| compound | space group | case | experiment | method | calculated minimum direct band gap [eV] |
|---|---|---|---|---|---|
| monoclinic K2BiSbTe4 | C2/m, monoclinic | - | - | PBE0 | 2.502 |
| cubic WO3 | - | +3% equibiaxial strain in (001), other strain components zero | unstrained WO3 (P21/c): smallest direct gap = 3.5 eV (direct optical gap, photoelectrochemical) | GW (G0W0@PBEsol) | 1.808 |